## antipolar Pbca Hf0.5Zr0.5O2 (100) slab in vacuum (6 cation layers), indexed with a = 10.0 Å, b = 5.2 Å, c = 5.1 Å, alternating Hf/Zr layers, coverage of 2 NH3 per 27 Å² surface cell on each side
HSE06 on r2SCAN+rVV10 geometries results
remark: not checked against measurements; sensitive to the arrangement of H
magnitude of the vacuum-level step across the film: 0.00 eV